α-cristobalite SiO₂ (101) with silanol number αOH = 4.9 nm⁻² (single silanols), surface O atom (bonded to Si, and to Si of the adsorbate; level with the adsorbate-free surface's top heavy atom) beside the adsorbed product of the step O-H* + SiH(NMe2)3 → O-Si(NMe2)3* + H2, surface coverage 0.61 nm⁻²
functional: r²SCAN+rVV10
remark: the product may have lower forms
bond length O-Si: 1.60 Å
bond length O-Si (to the adsorbate): 1.64 Å

Si(100)(2×1) with 0.5 ML OH and 0.5 ML H paired on each dimer, with OH confined to one side of the row, surface O atom (bonded to Si, and to Hf of the adsorbate; level with the adsorbate-free surface's top heavy atom) beside the adsorbed product of the step O-H* + HfCl4 → O-HfCl3* + HCl, surface coverage 0.85 nm⁻²
functional: r²SCAN+rVV10
remark: the product may have lower forms
bond length O-Si: 1.65 Å
bond length O-Hf (to the adsorbate): 1.92 Å